With r2SCAN, we obtain for an O atom (bonded to 2 In and 2 Zn; 3.93 Å from the defect) at interstitial H (charge -1; as a hydroxyl; nearest metals Ga at 2.4 Å, In at 2.5 Å, In at 2.8 Å, In at 3.2 Å and Zn at 3.3 Å) in non-crystalline InGaZnO4 formed by cooling at 3 kelvin per picosecond (remark: not checked against measurements; a learned potential made the glass; it may ionize in a larger cell; metals trap two of the electrons, and in HSE06 such forms are almost never as stable as charge +1; includes a lasting rearrangement of the glass; without the cell's charged background, about 0.2 eV higher per unit of positive charge; with the core hole its sign may differ) an initial-state ΔBE(O 1s) vs. the O mean in the defect-free film of 0.22 eV and a ΔEB(O 1s, initial state) with respect to the same site in the defect-free cell of -0.11 eV.